Within r2SCAN+rVV10, the reaction EtI → C2H4I* + H* (by C-H scission, with the H going to the surface's N; EtI = iodoethane) on clean (100)-oriented TiN surface (slab cell with a surface area of 1.16 nm²) is found to have a Bader atomic charge of the Ti atom taking part in the reaction, at the transition state of 1.85 e, a Bader atomic charge of the N atom taking part in the reaction, at the transition state of -1.74 e, a Bader atomic charge of the C atom taking part in the reaction, at the transition state of -0.43 e and a Bader atomic charge of the H atom taking part in the reaction, at the transition state of 0.36 e.